Compound & Space group & Functional & Remark & Energy relative to the composition-weighted average of TiO2 and SnO2 in their P6222 forms [meV per atom] \\
\hline
Ti2SnO6 & C222 & DFT-LDA & doubtful: it includes the strain energy of another functional's geometry & -13.87 \\
TiSn2O6 & C222 & GGA-PBE & doubtful: the cell and its end members may not have kept one structure & -15.61 \\